{"compound": "regular As–As bond with a single additional O atom, near the Al2O3/As-terminated GaAs(001) interface", "system": "top interface Al2O3/GaAs(001) with As termination, no. 1, 1.0 Å on the GaAs side", "method": "DFT-r2SCAN", "remark": "one site in one model; the passivant doesn't stay bonded at the defect; includes a wider rearrangement of the stack; not checked against measurements", "energy gain on capture of a neutral O atom from vacuum (Fermi level at the centre of the GaAs gap, positive if exothermic) [eV]": 5.21, "oxygen binding energy referenced to the isolated atom in the n-type limit (Fermi energy at the CBM of GaAs, positive if favorable) [eV]": 6.06}